Simulation summary

the gas-phase reaction Co(iPr-dad)2 → Co(CH3CH(CH3)NCHCHNCHCH3)(iPr-dad) + CH3, iPr-dad: 1,4-diisopropyl-1,4-diazabutadiene; a collision-limit estimate on PBE0-D3(BJ) with Lindemann falloff (remark: not checked against measurements); log10 of an upper bound on the rate constant in s⁻¹ (300 °C, in 100 Pa of N2) 0.3
gas-phase reaction CH3CH2CH2CH2CH3 → CH3CH2CH2CH2 + CH3; a collision-limit estimate on CCSD(T)//PBE0-D3(BJ) with Lindemann falloff (remark: not checked against measurements); log10 of an upper bound on the rate constant in s⁻¹ (300 °C, in 100 Pa of N2) -14.1
gas-phase reaction TaCl4 → TaCl3 + Cl; a collision-limit estimate on r2SCAN-D4//PBE0-D3(BJ) with Lindemann falloff (remark: not checked against measurements; a ground state's spin is unsure); log10 of an upper bound on the rate constant in s⁻¹ (300 °C, in 100 Pa of N2) -23.2
gas-phase reaction AlClF2 → AlClF + F; a collision-limit estimate on ωB97M-V//PBE0-D3(BJ) with Lindemann falloff (remark: not checked against measurements); log10 of an upper bound on the rate constant in s⁻¹ (300 °C, in 100 Pa of N2) -44.2
the gas-phase reaction Zn(C2H5)Br → ZnBr + C2H5; a collision-limit estimate on ωB97M(2)//PBE0-D3(BJ) with Lindemann falloff (remark: not checked against measurements); log10 of an upper bound on the rate constant in s⁻¹ (300 °C, in 100 Pa of N2) -8.4
gas-phase reaction NCCHO → NCCO + H; a collision-limit estimate on r2SCAN-D4//PBE0-D3(BJ) with Lindemann falloff (remark: not checked against measurements); log10 of an upper bound on the rate constant in s⁻¹ (300 °C, in 100 Pa of N2) -18.1
gas-phase reaction Ni(Me-amd)2 → Ni(CH3NC(CH3)NCH2) + HMe-amd, HMe-amd: N,N'-dimethylacetamidine, Me-amd: N,N'-dimethylacetamidinate; transition-state theory on ωB97M(2)//PBE0-D3(BJ) with Lindemann falloff (remark: the same calculation in ωB97M-V missed its lab check on main-group rates; the saddle lies below the separated products; a ground state's spin is unsure; a bond opens before this saddle, over an unknown barrier); log10 of an upper bound on the rate constant in s⁻¹ (300 °C, in 100 Pa of N2) -6.8
gas-phase reaction Al(C2H5)2(EtCp) → Al(C2H5)2(CH3) + cyclo[C(CH2)CHCHCHCH]; transition-state theory on r2SCAN-D4//PBE0-D3(BJ) with Lindemann falloff (remark: the same calculation in ωB97M-V missed its lab check on main-group rates; a bond opens before this saddle, over an unknown barrier); log10 of an upper bound on the rate constant in s⁻¹ (300 °C, in 100 Pa of N2) -2.6
the gas-phase reaction Al(MeCp)I2 → AlI2 + MeCp; a collision-limit estimate on r2SCAN-D4//PBE0-D3(BJ) with Lindemann falloff (remark: not checked against measurements); log10 of an upper bound on the rate constant in s⁻¹ (300 °C, in 100 Pa of N2) -7.0
the gas-phase reaction SiH2I2 → SiH2I + I; a collision-limit estimate on PBE0-D3(BJ) with Lindemann falloff (remark: not checked against measurements); log10 of an upper bound on the rate constant in s⁻¹ (300 °C, in 100 Pa of N2) -12.6
the gas-phase reaction WO2Br2 → WOBr2 + O; a collision-limit estimate on PBE0-D3(BJ) with Lindemann falloff (remark: not checked against measurements; a ground state's spin is unsure); log10 of an upper bound on the rate constant in s⁻¹ (300 °C, in 100 Pa of N2) -42.0
gas-phase reaction BH2OC(CH3)(CHC(CH3)(O)) → BHOC(CH3)(CHC(CH3)(O)) + H; a collision-limit estimate on ωB97M(2)//PBE0-D3(BJ) with Lindemann falloff (remark: not checked against measurements); log10 of an upper bound on the rate constant in s⁻¹ (300 °C, in 100 Pa of N2) -6.4
gas-phase reaction AlH2(iPr-amd) → AlH2 + iPr-amd, iPr-amd: N,N'-diisopropylacetamidinate; a collision-limit estimate on ωB97M-V//PBE0-D3(BJ) with Lindemann falloff (remark: not checked against measurements); log10 of an upper bound on the rate constant in s⁻¹ (300 °C, in 100 Pa of N2) -27.5
the gas-phase reaction Al(hfac)Cl2 → Al(hfac)Cl + Cl, hfac: hexafluoroacetylacetonate; a collision-limit estimate on ωB97M-V//PBE0-D3(BJ) with Lindemann falloff (remark: not checked against measurements); log10 of an upper bound on the rate constant in s⁻¹ (300 °C, in 100 Pa of N2) -23.1
gas-phase reaction RuCl3 → RuCl2 + Cl; a collision-limit estimate on ωB97M(2)//PBE0-D3(BJ) with Lindemann falloff (remark: not checked against measurements; spin-orbit coupling is treated only roughly); log10 of an upper bound on the rate constant in s⁻¹ (300 °C, in 100 Pa of N2) -9.0
gas-phase reaction AlH2(EtCp) → AlH2 + EtCp; a collision-limit estimate on PBE0-D3(BJ) with Lindemann falloff (remark: not checked against measurements); log10 of an upper bound on the rate constant in s⁻¹ (300 °C, in 100 Pa of N2) -11.0
the gas-phase reaction cyclo[C(CH3)CH2CH2CH2CH] → cyclo[C(CH3)CH2CH2CHCH] + H; a collision-limit estimate on CCSD(T)//PBE0-D3(BJ) with Lindemann falloff (remark: not checked against measurements); log10 of an upper bound on the rate constant in s⁻¹ (300 °C, in 100 Pa of N2) -15.3
gas-phase reaction Ni(iPr-dad)2 → Ni(CH3CH(CH3)NCHCHNCHCH3)(iPr-dad) + CH3, iPr-dad: 1,4-diisopropyl-1,4-diazabutadiene; a collision-limit estimate on PBE0-D3(BJ) with Lindemann falloff (remark: not checked against measurements; a ground state's spin is unsure); log10 of an upper bound on the rate constant in s⁻¹ (300 °C, in 100 Pa of N2) -0.5
gas-phase reaction MoOI3 → MoI3 + O; a collision-limit estimate on r2SCAN-D4//PBE0-D3(BJ) with Lindemann falloff (remark: not checked against measurements); log10 of an upper bound on the rate constant in s⁻¹ (300 °C, in 100 Pa of N2) -39.8
gas-phase reaction Al(CH3CH(CH2)CH3)2Br → Al(CH3CH(CH2)CH3)(CH3CHCH2)Br + CH3; a collision-limit estimate on ωB97M(2)//PBE0-D3(BJ) with Lindemann falloff (remark: not checked against measurements); log10 of an upper bound on the rate constant in s⁻¹ (300 °C, in 100 Pa of N2) -11.1
gas-phase reaction Al(dmap)(CH3)2 → Al(CH3NCH2CH(CH3)O)(CH3)2 + CH3, dmap: 1-dimethylamino-2-propoxide; a collision-limit estimate on r2SCAN-D4//PBE0-D3(BJ) with Lindemann falloff (remark: not checked against measurements); log10 of an upper bound on the rate constant in s⁻¹ (300 °C, in 100 Pa of N2) -5.7
gas-phase reaction Nb(N(CH3)2)5 → Nb(N(CH3)2)4 + N(CH3)2; a collision-limit estimate on ωB97M(2)//PBE0-D3(BJ) with Lindemann falloff (remark: not checked against measurements); log10 of an upper bound on the rate constant in s⁻¹ (300 °C, in 100 Pa of N2) -0.5
the gas-phase reaction BHCl2 → BCl2 + H; a collision-limit estimate on ωB97M-V//PBE0-D3(BJ) with Lindemann falloff (remark: not checked against measurements); log10 of an upper bound on the rate constant in s⁻¹ (300 °C, in 100 Pa of N2) -27.6
gas-phase reaction H2 → 2 H; a collision-limit estimate on CCSD(T)//PBE0-D3(BJ) with Lindemann falloff (remark: not checked against measurements); log10 of an upper bound on the rate constant in s⁻¹ (300 °C, in 100 Pa of N2) -31.9